## zinc-blende Si0.5Ge0.5, Vac(Ge)–H(i) pair, ordered alloy, total magnetic moment 0 μB for q = -1 and 1 μB for q = -2
HISS results
remark: the same atoms are lower as another defect; the spin is unsure; a lower electronic state was found; such barriers missed their lab check, and real ones can be far lower
classical barrier to electron trapping by the defect in charge state -1, from configuration-coordinate curves: 0.00 eV
nonradiative electron capture barrier in the Marcus approximation, charge state -1 before capture: 0.00 eV